DFT results

Calculations on NbW (Amm2) with r2SCAN+SOC (remark: doubtful: it includes the strain energy of another functional's geometry) yield a heat of formation of -0.03 eV/atom.

With LAK, we obtain for CsInBiH (P3m1) (remark: doubtful: it includes the strain energy of another functional's geometry) a heat of formation of -0.38 eV/atom.

When Sc2O3 (Ia-3) is measured, the formation enthalpy is -1910.6 kJ/mol. With DFT-r2SCAN, we obtain for Sc₂O₃ (#167) a heat of formation of -3.86 eV/atom.

Calculations on Mg₇In₂ (#162) with MACE-MPA-0 (machine-learned potential) yield a heat of formation of -0.03 eV/atom.

With DFT-HSE06, we obtain for TaNbW₂Mo₄ (#10) a heat of formation of -0.08 eV/atom.

With AM05, we obtain for Sc₄C₃ (#220) (remark: doubtful: it includes the strain energy of another functional's geometry) a heat of formation of -0.56 eV/atom.

With MACE-MPA-0 (machine-learned potential), we obtain for TaWN (#157) a heat of formation of -0.53 eV/atom.

Calculations on Cr₈Sn (#139) with DFT-r2SCAN (remark: doubtful: the reference from which the result counts may be unsound) yield a heat of formation of 0.39 eV/atom.